{"compound": "the gas-phase ion-pair formation e⁻ + SnH3(SiMe3) → SnH2(SiMe3)⁺ + H⁻ + e⁻", "method": "PBE0-D3(BJ)//ωB97X-D3(BJ)", "remark": "not checked against measurements", "thermochemical threshold at 0 K [eV]": 9.04}